{"compound": "NaSr₂AuO₄", "space_group": "#123", "method": "r²SCAN", "average volume per atom [A^3/atom]": 15}
{"compound": "BiSbTe", "space_group": "P4/nmm", "method": "r²SCAN+rVV10", "average volume per atom [A^3/atom]": 34}